Computed values

| Crystal | Space group | Case | Functional | Displacement of Ba from the lattice site [Å] |
|---|---|---|---|---|
| carbon | Fd-3m | Ba on a lattice site, charge state -2 | r2SCAN | 0.00 |